DFT results

chopinite Mg3(PO4)2; DFT-r2SCAN; Frohlich constant for electrons: 2.07; polaronic binding energy of a conduction electron: 172 meV; conduction-band polaron mass: 0.71 m_e; hole Fröhlich coupling constant: 8.97; mean LO phonon frequency ω_LO: 81 meV